formula; system; theory; remark; median energy of metastable sites above the most stable site [eV]
excess carbon atom in a-W4N; average over simulation cells; r²SCAN on a learned potential's geometries; "a learned potential made the glass; too high, as those sites weren't relaxed in DFT"; 2.46